Simulation summary

PBEsol predicts that Ge3Si7 (space group R3m) (remark: doubtful) has a mean high-frequency relative permittivity of 14.36 and a mean long-wavelength refractive index of 3.789.

r2SCAN gives Ta2Pd5RuSi4 (space group I4/mmm) a cell volume per atom of 14.3 Å3/atom.

r2SCAN predicts that monoclinic BaSiP2O8 (space group C2/m) (-3% strain applied along the [010] axis) has a cell volume per atom of 12.4 Å3/atom.

HSE06 gives rhombohedral Sb3Se2 (space group R-3m) an enthalpy of formation of -0.07 eV/atom.